Simulation summary

r2SCAN run on Zn16Cu7Hf6 [Fm-3m] finished: principal EFG component Vzz at the Hf site = 20.6 ×10²¹ V/m², η of the EFG at Hf = 0.00, Hf NQCC (absolute value) = 1677 MHz, max. NQR freq. (Hf) = 359 MHz